Calculated properties

formula & symmetry & system & theory & remark & result \\
\hline
amorphous InGaZnO4 with 6.9 OH per nm² & - & O atom (in C3H8AlO2; bonded to C and Al, and to Ga of the surface) of the adsorbed product of the step O-AlMe(OiPr)* + H2O → O-Al(OH)(OiPr)* + CH4 (earlier: AlMe2(OiPr) monomer binds at O-H and loses Me as CH4), coverage 0.86 per nm² & r2SCAN ΔSCF on r2SCAN+rVV10 geometries & its lab check passed, but had no case like this; one small patch, and a learned potential made the glass; the surface is metastable, as it has a lower form; the product may have lower forms & O 1s core-electron binding energy (CEBE) from the adsorbate-free substrate's vacuum level on a scale anchored to one measured line 537.09 eV; ΔBE(O 1s) vs. the substrate peak 2.55 eV; initial-state component of the O 1s binding energy shift with respect to the substrate line 1.31 eV; relaxation contribution to the O 1s chemical shift with respect to the substrate peak 1.24 eV \\
Ti(N(CH3)2)3Cp adsorbed on Al-terminated Al3Ti(110) & - & - & detailed balance with unit sticking on optB88-vdW//rev-vdW-DF2 & the same calculation in rev-vdW-DF2 missed its lab check on binding energies & log10 of the rate constant for desorption in s⁻¹ at 200 °C 8.1; log10 of the rate constant for desorption in s⁻¹ at 300 °C 10.2; log10 of the rate constant for desorption in s⁻¹ at 400 °C 11.6 \\
gas-phase negative ion formation via e⁻ + MoOS → MoO + S⁻ & - & - & B2GP-PLYP-D3(BJ)//ωB97X-D3(BJ) & not checked against measurements & thermochemical onset at 0 K 3.00 eV \\
aqueous cleavage of the Si-F bond of Si(OSiH3)2(OH)-F (a cluster model of fluorinated SiO2) by acid hydrolysis with H3O⁺ & - & explicit solvation by 3 further H2O, 1 mol dm⁻³ etchant, by an associative mechanism & ωB97M-V/SMD//B3LYP-D4 & this method missed its lab check; probably too high, as the hydronium must stay beside the bond & Gibbs free energy of association of the separated reactants into the reactant complex at 25 °C 38.1 kJ mol⁻¹; ΔG‡(TS1) vs. separated reactants (Si–O formation, 25 °C) 65.6 kJ mol⁻¹; Gibbs free energy of the intermediate (adduct) relative to the separated reactants at 25 °C 62.7 kJ mol⁻¹; relative Gibbs energy of TS2 (Si-F cleavage and H transfer, 25 °C, separated reactants = 0) 91.6 kJ mol⁻¹; relative Gibbs energy of the post-reaction complex (25 °C, separated reactants as zero) 66.3 kJ mol⁻¹ \\
the gas-phase ion-pair formation e⁻ + Mo(CO)(PF3) → Mo(CO)⁺ + PF3⁻ + e⁻ & - & - & r2SCAN-D4//ωB97X-D3(BJ) & not checked against measurements; a ground state's spin is unsure & thermochemical onset at 0 K 8.44 eV \\
β-Ga2O3 & - & O-Ti pair (O_{i}–Ti_{Ga}), energetically preferred configuration in each charge state & HSE06 & it may have changed its form; not checked against measurements & (+1/-1) charge transition level above the VBM at -2% biaxial strain in the (001) plane 2.505 eV; (+1/-1) charge transition level above the VBM at +2% biaxial strain in the (001) plane 2.275 eV \\
gaseous toluene & - & C atom (bonded to H and 2 C; the highest in binding energy of 3 such; one of 2 alike), isolated, in vacuum & r2SCAN ΔSCF on r2SCAN+rVV10 geometries & - & C 1s core-electron binding energy (CEBE) relative to vacuum after calibration to a single measured line 290.15 eV; C 1s chemical shift referenced to the carbon atom bonded to 4 H in the free CH4 molecule -0.69 eV; initial-state contribution to the carbon 1s chemical shift from carbon with 4 bonded hydrogen neighbours in CH4 vapour 0.65 eV; final-state relaxation contribution to the C 1s chemical shift from carbon bonded to 4 hydrogen atoms in the free CH4 molecule -1.34 eV \\
Sn(NMe2)4 adsorbed on α-quartz SiO2(0001) with 9.7 geminal silanols per nm² & - & coverage 0.70 per nm², intact & rev-vdW-DF2//r2SCAN+rVV10 & the same calculation in r2SCAN+rVV10 missed its lab check; at best metastable, as a reacted form is lower in r2SCAN+rVV10 & E_slab+ads − E_slab − E_ads,free -0.88 eV \\
bare Co(0001) & - & O atom (in C8H10O2Ru; bonded to C, and to Co of the surface; one of 2 alike) of the adsorbed product of the step Ru(dmbd)(CO)3 → Ru(dmbd)(CO)2* + CO* (dmbd = 2,3-dimethylbutadiene), coverage 1.19 per nm² & r2SCAN on r2SCAN+rVV10 geometries & the product may have lower forms & atoms-in-molecules (AIM) charge on O in the ground state -1.16 e; Bader charge of O with the core hole (hole charge included) -0.77 e; screening electrons gained by the adsorbate with the core hole (Bader count, which overstates charge transfer) 0.88 \\
amorphous In-Zn mixed oxide with a molar In-to-Zn ratio of 1:5 & - & In atom (neighbours O at 2.07, 2.08, 2.12, 2.20 and 2.21 Å; nearest metal Zn at 2.89 Å; 4.27 Å from the defect) at interstitial H (charge 0; as H on metal; nearest metals Zn at 1.7 Å, Zn at 1.7 Å, In at 2.8 Å, Zn at 3.0 Å and In at 3.0 Å) & HSE06 on r2SCAN geometries & a learned potential made the glass; the structure isn't a minimum in HSE06; this method's Ga and In couplings were 30 to 70% too small in two measured radicals; the isotropic part lacks core polarization; this form is never the stable one in HSE06 & isotropic hyperfine constant A_iso of ¹¹⁵In -43.3 MHz; ¹¹⁵In hyperfine coupling tensor principal component (smallest in magnitude) -39.0 MHz; second-strongest principal hyperfine coupling to the indium-115 nucleus -45.0 MHz; ¹¹⁵In hyperfine interaction along the principal axis of strongest coupling -46.0 MHz \\
α-Al2O3 & R-3c & Si on Al's site next to a vacancy of Al, charge 0, spin 1, about C1 symmetry, nucleus: Al with 6 O at 1.82 to 2.00 Å, 1.94 Å from the atom with the most spin & DD-PBE0 on HSE06 geometries & the isotropic part lacks core polarization & isotropic component of the aluminum-27 hyperfine interaction -12.2 MHz; ²⁷Al anisotropic hyperfine constant b (A∥ = a + 2b) 0.67 MHz \\
aqueous Ge–Ge bond scission in the Ge model cluster GeHF2–GeH3 by HF & - & explicit solvation by 3 further H2O, 1 mol dm⁻³ etchant, by an associative mechanism & r2SCAN-D4/SMD//B3LYP-D4 & this method missed its lab check; the vibrations don't confirm a saddle & Gibbs free energy ΔG at 25 °C of the second transition state, in which the Ge–Ge bond breaks, referenced to infinitely separated reactants 151.2 kJ mol⁻¹ \\
gaseous CFClI & - & name: chlorofluoroiodomethyl radical & ωB97M-V without VV10//ωB97X-D3(BJ) & - & electric dipole moment 0.75 D \\
cubic zinc-blende Al0.83Sc0.17N with 2.08% of the cations substituted by Gd & - & fully relaxed, single Al39Sc8GdN48 SQS & HSE06 on r2SCAN+rVV10 geometries & this method missed its lab check; 4f levels left out & calculated bandgap energy (counting any defect levels) 4.0 eV \\
ion-pair production in the gas phase (e + Pd(PF3)3 → Pd(PF3)2⁺ + PF3⁻ + e) & - & - & ωB97M-V//ωB97X-D3(BJ) & not checked against measurements & thermochemical onset at 0 K 9.66 eV \\
interstitial O2 in a-InGaZnO with In:Ga:Zn = 2:1:1 & - & at a site beside a void where it rests at charge 0 as a triplet O2 molecule, with O bonded to no metal, and O bonded to Zn at 2.38 Å, In at 2.63 Å, Fermi level at the conduction band minimum, against O2 gas & HSE06 (relaxed in HSE06) & a learned potential made the glass; not checked against measurements, and a related check on crystals missed; without dispersion; one site in one model & formation energy of the defect in the 0 charge state 1.28 eV; formation energy of the defect in the -1 charge state 0.67 eV; formation energy of the defect in the -2 charge state -0.18 eV \\
AlFI(a) → AlF(a) + I(a) on CoAl(110)-Al/Co & - & - & rev-vdW-DF2 & this method puts whole depositions too far uphill; a bond is so stretched that an adsorbate may be little more than its pieces & surface reaction energy ΔE, each adsorbate in its own cell -0.15 eV \\
NO adsorbed on Mo(110), with half a layer of O in threefold hollows (2×1) & - & coverage 0.89 per nm², intact & r2SCAN+rVV10 & a bond of the surface opens & shortest interfacial N-Mo bond, adsorbate N to substrate Mo 2.00 Å; shortest interfacial O-Mo bond, adsorbate O to substrate Mo 2.02 Å; maximum change in N–O bond length upon adsorption 0.214 Å \\
gaseous GeH(OH) & - & name: hydrido(hydroxo)germanium & ωB97M-V//ωB97X-D3(BJ) & - & Ge(4p) character of the attached electron's orbital at the anion's equilibrium geometry 90 %; O(2p) character of the attached electron's orbital at the anion's equilibrium geometry 7 %; √⟨r²⟩ of the excess-electron orbital at the anion's equilibrium structure 2.1 Å \\
am-HfO2 with a surface F concentration of 6.7 at./nm² & - & surface Hf atom (bonded to 5 O and F; 3.2 Å below the surface's top heavy atom; one of 2 alike) & r2SCAN+rVV10 & one small patch, and a learned potential made the glass; the surface is metastable, as it has a lower form & shortest Hf-O bond distance 2.01 Å; largest bond length d(Hf–O) 2.20 Å; Hf–F bond length 2.09 Å \\
H interstitial in 1:4:1 (In:Ga:Zn) amorphous In-Ga-Zn oxide & - & H attached to Ga at a distance of 1.56 Å, q = -1, no O closer to H than the one at 2.58 Å & r²SCAN & a learned potential made the glass; this method's wavenumbers just missed their lab check & ω_max of H (harmonic) 1926 cm^-1; Bader net charge on hydrogen -0.40 e \\
the reaction Al(CH3)2* + WOCl4* → Al(CH3)2Cl* + WOCl3* on W(110) & - & - & rev-vdW-DF2 & the saddle is only one stage's, and another may be higher; the barrier may be too low, as DFT didn't follow the whole path; DFT didn't follow the whole path & W-Cl bond length in the transition state (breaking bond) 3.19 Å; Al-Cl separation at the saddle point for the nascent bond 2.22 Å; imaginary frequency of the transition state (magnitude, rigid slab) 23 cm^-1; transition-state net Bader charge of the adsorbate -1.86 e; zero-point energy contribution to the forward activation barrier -0.02 eV \\
rocksalt-structured GaN with substitutional Hf (12.5% of cation sites) and charge-compensating cation vacancies (4.17% of cation sites) & - & fully relaxed, single Ga40Hf6N48 SQS & r2SCAN+rVV10 & - & crystal volume per cation-sublattice site 19.50 Å³ \\
an isolated pair of neutral Br and Nb atoms & - & lowest electronic state found, spin-unrestricted & scalar-relativistic r2SCAN & - & net number of unpaired electrons at 0.8 Å 0.00; net number of unpaired electrons at 0.9 Å 0.00; net number of unpaired electrons at 1 Å 0.00; net number of unpaired electrons at 1.1 Å 0.00; net number of unpaired electrons at 1.2 Å 2; net number of unpaired electrons at 1.8 Å 4 \\
zinc-blende InP & F-43m & vacancy on P's site, net charge +3 per defect, number density 1 x 10^20/cm^3, scattering by free charge carriers excluded & r2SCAN + T-matrix and Boltzmann transport & this method missed its lab check on dopants that give free carriers; the defect's scattering is probably a little low; a lower structure may have been missed; this charge state may not be the stable one & kL (T = 200 K) 20.7 W/m-K; kL (T = 400 K) 12.7 W/m-K; kL (T = 600 K) 9.32 W/m-K \\
hydrogen-terminated germanium (100)-(2×1) with one hydrogen atom at each end of every dimer & - & loss peak (mostly the Ge-H stretch of GeH bonded to three Ge) in the infrared difference spectrum (after less before, reacting groups only, field normal to the surface, 20 cm-1 line width) of the step Ge-H* + HfCl4 → Ge-Cl* + HfHCl3, 1.3 nm² surface cell & r2SCAN+rVV10 & the product may have lower forms & harmonic frequency 2057 cm^-1 \\
yttrium- and scandium-doped Pca2_1 HfO2 with the two dopants on 6.25% and 6.25% of the cation sites respectively and 3.12% of the O sites vacant for charge compensation & - & fully relaxed, single Hf28Y2Sc2O62 SQS & r2SCAN+rVV10 & not checked against measurements & tr(ε∞)/3 4.63 \\
tetragonal (P42/nmc) ZrO2 with Gd on 12.5% of the cation sites and Nb on 12.5% of the cation sites & - & stress-free, one quasi-random Zr24Gd4Nb4O64 cell & HSE06 & not checked against measurements; 4f levels left out & calculated bandgap energy (counting any defect levels) 5.0 eV \\
AuAl2 & Fm-3m & O trapped at a vacancy of Au, O next to 3 Al, including the vacancy's formation, O taken from H2O with release of H2, removed Au referred to the pure element & r²SCAN & not checked against measurements & E_sol (no ZPE) 1.70 eV; zero-point-corrected energy of solution ΔE_sol 1.47 eV \\
Ce-alloyed polar Pca2₁ Hf0.25Zr0.75O2 with Ce on 3.12% of cation sites & - & zero external stress, one special quasi-random Zr24Hf7CeO64 cell, domain-wall-free switching with interchange of the spacer and polar layers & PBEsol & not checked against measurements; another path to the same state is lower & polarisation switching barrier 98.9 meV per formula unit \\
Cl⁻ formation from gaseous RhCl2(NH2) by electron-induced ion-pair dissociation, leaving RhCl(NH2)⁺ & - & - & PBE0-D3(BJ)//ωB97X-D3(BJ) & not checked against measurements; a ground state's spin is unsure & thermochemical onset at 0 K 7.95 eV \\
gaseous Si(iPr)Cl2 & - & name: dichloro(isopropyl)silicon & ωB97X-D3(BJ) & - & Hirshfeld partial charge on silicon 0.28 e; sum of Hirshfeld atomic charges over the isopropyl group -0.02 e; Hirshfeld net atomic charge on each chlorine -0.13 e; integrated spin density on the Si atom (Hirshfeld partitioning) 0.69; Hirshfeld spin population on the isopropyl ligand 0.12; spin population (Hirshfeld) of each chlorine atom 0.10 \\